DFT results

trigonal MgCO3 (No. 150)
functional: r²SCAN
mean Bader basin volume (Mg): 4.9 Å³
mean Bader basin volume (C): 2.8 Å³
mean Bader basin volume (O): 13.1 Å³

triclinic Ag(PF6)2 (No. 2)
functional: r2SCAN+rVV10
mean Bader basin volume (Ag): 15.0 Å³
mean Bader basin volume (P): 2.2 Å³
mean Bader basin volume (F): 13.1 Å³